Calculated properties

bare CoSi2(111), ending in a Si-Co-Si trilayer versus amorphous SiO2 with 4.1 OH per nm², initial uptake of tricarbonyl(trimethylenemethane)ruthenium with no inhibitor, precursor at 10 Pa
functional: transition-state theory on rev-vdW-DF2//r2SCAN+rVV10 (no better than guessing on published processes)
remark: this method missed its lab check on sticking probabilities; first steps on ideal surfaces, not a film's selectivity; one patch of a glass that a learned potential made; the limits are for a further step that takes 1 s or no time; the reference surface relaxed to a lower form; the slab has a lower form; this approach missed its lab check on selectivity; uptake on CoSi2(111) may be too high
lower limit of log10 of the uptake rate on CoSi2(111) over that on SiO2 (250 °C): 7.9
lower limit of log10 of the uptake rate on CoSi2(111) over that on SiO2 (350 °C): 7.0
upper limit of log10 of the uptake rate on CoSi2(111) over that on SiO2 (250 °C): 10.3
upper limit of log10 of the uptake rate on CoSi2(111) over that on SiO2 (350 °C): 11.0